Computed values

Q: What does rev-vdW-DF2 give for cyclic CCCH(O)CHCHCH adsorbed on the Ru(10-11) surface?
A: The shortest bond from adsorbate O to surface Ru is 2.05 Å, the shortest bond from adsorbate C to surface Ru is 2.06 Å, the O-C bond length within the adsorbate is 1.46 Å and the longest C-C bond length within the adsorbate is 1.54 Å.

Task: estimate the rev-vdW-DF2 result for SiMe3(OH) adsorbed on bare RuAl(110) (coverage 1.00 per nm², intact).
Answer: shortest bond from adsorbate O to surface Ru 2.28 Å